With DFT-LDA, we obtain for SnCdGeO2Br2 in #8 (remark: doubtful: the cell and its end members may not have kept one structure) an energy of mixing from CdSn2O2Br2 and CdGe2O2Br2 in the C2/m structure of 3.226 meV/atom.